LaPt3Be2 [Cmmm]
functional: r²SCAN
volume per atom: 16.4 Å³/atom